Computed values

1. MgNiBr4 (C2/m), carriers: electrons: HSE06 (remark: without spin-orbit coupling) in-plane averaged me* (HSE06) 2.59 mₑ